Within HISS, Al1 Cu5 Pt4 (P-1) is found to have a density of states within about 0.4 eV of the Fermi level of 0.215 states/eV per atom.
Cu1 In1 La1 (P31m) was studied in BEEF-vdW, where its density of states within about 0.4 eV of the Fermi level equals 0.727 states/eV per atom.
Within HISS, a neutral Sc vacancy in MgSc2ZrO (P4/mmm) (40-atom cell) is found to have a density of states within about 0.4 eV of the Fermi level of 0.483 states/eV per atom.
Within DFT (PBEsol), a neutral Pd-site vacancy (VPd) (site 1 of 4) in Mg2 Pd9 Ta1 (P4/mmm) (24-atom cell) is found to have a density of states within about 0.4 eV of the Fermi level of 0.718 states/eV per atom.
Hf4 N1 O1 (P21/c) was studied in r2SCAN meta-GGA, where its density of states within about 0.4 eV of the Fermi level equals 0.410 states/eV per atom.
Within rev-vdW-DF2, Ag1 Ca4 Pd1 (P4/mmm) is found to have a density of states within about 0.4 eV of the Fermi level of 0.569 states/eV per atom.
Within WC, a Hf substitutional on Ta (HfTa) (site 1 of 2) in Nb8 Ta3 (C2/m) (16.7% Hf) is found to have a density of states within about 0.4 eV of the Fermi level of 1.421 states/eV per atom.
A S substitutional on Cl (SCl) in Cl2 Cu1 O2 Sr2 (I4/mmm) (1 in 10) was studied in HSEsol, where its density of states within about 0.4 eV of the Fermi level equals 0.106 states/eV per atom.